{"compound": "Al2BP3", "space_group": "Imm2", "system": "(100) surface, 9.0 Å film", "method": "HSE06 hybrid DFT", "theoretical bandgap [eV]": 1.54}
{"compound": "rhombohedral Nb2CrFe3", "space_group": "#166", "system": "antimony replacing chromium (Sb_Cr), substituted fraction x = 1/4", "method": "DFT (PBEsol)", "DOS within ~0.4 eV of EF [states/eV per atom]": 1.268, "spin polarization near EF [%]": -12.55, "M_tot per cell [Bohr magnetons]": 7.007, "maximum local spin moment [Bohr magnetons]": 0.857}
{"compound": "YP5", "space_group": "P21/m", "system": "(001) surface, 15.5 Å film", "method": "HSE06 hybrid DFT", "remark": "doubtful", "work function [eV]": 3.94}
{"compound": "cubic V6CoPd", "space_group": "#200", "method": "DFT (PBEsol)", "DOS within ~0.4 eV of EF [states/eV per atom]": 1.237, "energy relative to the composition-weighted average of V3Co and V3Pd in their Pm-3n forms [meV atom⁻¹]": 14.43}
{"compound": "IrRhZnSn", "system": "(110)-oriented film, about 9 Å thick, with platinum in place of the outermost iridium", "method": "HSE06 hybrid DFT", "DOS within ~0.2 eV of EF [states/eV per atom]": 0.206}
{"compound": "BaAl2Si2", "space_group": "I4/mmm", "system": "neutral Al vacancy, 25-atom cell", "method": "HSE03+SOC", "DOS within ~0.4 eV of EF [states/eV per atom]": 0.320}
{"compound": "monoclinic Mg2Sc2MnS6(110) surface", "space_group": "#12", "system": "d_slab = 15.7 Å", "method": "optPBE-vdW", "ionization potential [eV]": 5.18}
{"compound": "cubic Mg4SnGeO8", "space_group": "#216", "method": "TM", "hole conductivity effective mass (directional harmonic mean) [m_0]": 0.843}
{"compound": "trigonal Fe2Co3Pd", "space_group": "#156", "method": "PET-OMat-S (machine-learned potential)", "bulk modulus B [GPa]": 106}
{"compound": "cubic SnTe2", "space_group": "#205", "system": "iodine replacing tellurium (I_Te), substituted fraction x = 1/16", "method": "r2SCAN meta-GGA", "remark": "doubtful: the average over energy may be far from the value at the Fermi level itself, and can even change the other way", "DOS within ~0.4 eV of EF [states/eV per atom]": 0.233}
{"compound": "tetragonal Co4PdAl5(101) surface", "space_group": "#123", "system": "d_slab = 11.0 Å", "method": "DFT (PBEsol)", "DOS within ~0.2 eV of EF [states/eV per atom]": 0.615, "spin polarization near EF [%]": -15.06, "maximum local spin moment [Bohr magnetons]": 1.323}
{"compound": "triclinic Y3BiO3", "space_group": "#2", "system": "phosphorus replacing oxygen (P_O) (site 3 of 3), substituted fraction x = 1/12", "method": "r2SCAN meta-GGA", "ΔE_sub [eV]": 4.01}